Simulation summary

Formula & System & Method & Remark & Increase in s-electron count within the atomic sphere relative to the same atom without the defect \\
\hline
amorphous InGaZnO4 of low density (4.75 g/cm³) & In atom (with a share of the trapped electrons; neighbours O at 2.17, 2.30 and 2.51 Å; nearest metal Zn at 3.14 Å; 3.22 Å from the defect) at an O vacancy holding one H (charge -1; as H on metal; the missing O was bonded to 2 In, 1 Ga and 1 Zn; nearest metals Zn at 2.1 Å, Ga at 2.2 Å, In at 2.6 Å, Ga at 3.2 Å and In at 3.2 Å) & r2SCAN meta-GGA & a learned potential made the glass; it may ionize in a larger cell; metals trap two of the electrons, and in HSE06 such forms are almost never as stable as charge +1; includes a lasting rearrangement of the glass & 0.34 \\